Q: What does LDA give for Bi substituting for As in ilmenite-type LiAsO3 [R-3] (1 in 8) (remark: doubtful)?
A: The energy of substitution is 2.72 eV.

Q: What does PBEsol give for the (11-20) facet of GeSi2Sn [R3m, no. 160] (4.1-Å-thick slab passivated with hydrogen)?
A: The electron affinity χ is 3.13 eV.

Task: estimate the rSCAN result for the (110) facet of B1 indium monophosphide (3.9 Å slab).
Answer: mean density of states in a window of roughly ±0.2 eV centred on E_F 0.236 states/eV per atom

Q: What does r2SCAN give for Ga_Si (site 2 of 2) in GeO8Si3 [Cmmm, no. 65] (1 out of 6)?
A: The cell length a is 6.070 Å, the length of lattice vector b is 6.048 Å, the c-axis lattice parameter is 5.529 Å, the mean dopant–neighbour distance over the 6 closest atoms is 1.925 Å and the per-atom volume change ΔV/V_0 is 3.552 %.

Q: What does r2SCAN give for PdPtSi [I-4m2, no. 119] (remark: doubtful: it includes the strain energy of another functional's geometry)?
A: The ΔE_f is -0.72 eV atom⁻¹.

Task: estimate the PBEsol result for Te_As in AsGa2N [R3m, no. 160] (25% Te doping).
Answer: cell length a 3.646 Å, c-axis lattice parameter 18.26 Å, mean dopant–neighbour distance over the 4 closest atoms 2.562 Å and per-atom volume change ΔV/V_0 5.086 %

Task: estimate the rev-vdW-DF2 result for I_S in AlPS4 (aluminium thiophosphate) [I222, no. 23] (4.17% I doping) (remark: doubtful).
Answer: net magnetic moment of the simulation cell (spin only) 1 μB

Q: What does PBE give for a vanadium atom occupying a Nb lattice site in C4NbTa3 [Pm-3m, no. 221] (1 out of 4)?
A: The mean density of states in a window of roughly ±0.4 eV centred on E_F is 0.361 states/eV per atom.